DFT results

formula & system & theory & remark & dissociation energy at 0 K [eV] \\
\hline
the gas-phase dissociation CH3CF=CH2 → CH3CCH2 + F & parent molecule: 2-fluoropropene & CCSD(T)//ωB97X-D3(BJ) & not checked against measurements & 5.31 \\
the gas-phase dissociation tBuSH → (CH3)2CSH + CH3 & parent molecule: tert-butanethiol & CCSD(T)//ωB97X-D3(BJ) & not checked against measurements & 3.54 \\
the gas-phase dissociation Cu(acac)(PH3) → Cu(acac) + PH3 & acac: acetylacetonato & ωB97M-V//ωB97X-D3(BJ) & not checked against measurements & 1.30 \\
Cl atom loss from gaseous CHCl$_{2}$I to form CHClI & - & PBE0-D3(BJ)//ωB97X-D3(BJ) & not checked against measurements & 3.06 \\
the gas-phase dissociation Ti(OMe)4(OH2) → Ti(OMe)4 + H2O & - & B2GP-PLYP-D3(BJ)//ωB97X-D3(BJ) & not checked against measurements & 0.33 \\
gas-phase dissociation Ir(thd) → Ir + thd & thd: 2,2,6,6-tetramethyl-3,5-heptanedionato & r²SCAN-D4//ωB97X-D3(BJ) & not checked against measurements; includes a large, rough spin-orbit shift & 3.52 \\
Cl atom loss from gaseous MoCl(CO) to form Mo(CO) & - & ωB97M-V//ωB97X-D3(BJ) & not checked against measurements & 4.90 \\
Cl atom loss from gaseous RuOCl$_{2}$ to form RuOCl & - & B2GP-PLYP-D3(BJ)//ωB97X-D3(BJ) & not checked against measurements; a ground state's spin is unsure & 3.75 \\
the gas-phase dissociation BMe(OMe) → B(OMe) + CH3 & - & PBE0-D3(BJ)//ωB97X-D3(BJ) & not checked against measurements & 2.61 \\
bond breaking in a free OsO molecule to give neutral Os and O atoms & - & PBE0-D3(BJ)//ωB97X-D3(BJ) & not checked against measurements; a ground state's spin is unsure; lacks the spin-orbit correction & 5.01 \\
gas-phase dissociation MoO(NMe2) → MoO + NMe2 & - & B2GP-PLYP-D3(BJ)//ωB97X-D3(BJ) & not checked against measurements & 3.78 \\
the gas-phase dissociation TaH2F → TaH2 + F & - & PBE0-D3(BJ)//ωB97X-D3(BJ) & not checked against measurements; a ground state's spin is unsure & 6.73 \\